Computed values

| Crystal | Space group | System | Method | Remark | Net spin on the atom (in its Voronoi cell) [electrons] |
|---|---|---|---|---|---|
| diamond cubic Si | Fd-3m | interstitial Rh, charge 0, spin 1/2, about C2v symmetry, nucleus: Si with 4 Si at 2.35 to 2.36 Å, 4.53 Å from the atom with the most spin, mean of 4 alike | PBEsol on HSE06 geometries | not a gapped ground state in this method; sensitive to the k-mesh | 0.014 |
| monoclinic HfO2 | No. 14 | Na dopant on a Hf site (NaHf), charge -2, spin 1/2, about C1 symmetry, nucleus: Hf with 7 O at 1.94 to 2.28 Å, 2.1 Å from the atom with the most spin | PBEsol on HSE06 geometries | this charge is never the stable one | -0.008 |
| 4H-SiC | P63mc | vacancy of Si next to interstitial F, 4H polytype, charge 0, spin 3/2, on the hexagonal site of Si, about Cs symmetry, nucleus: F with 1 C at 1.44 Å, part of the defect, 2.45 Å from the atom with the most spin | r2SCAN on HSE06 geometries | a state with opposed spins is lower; not HSE06's ground state | 0.132 |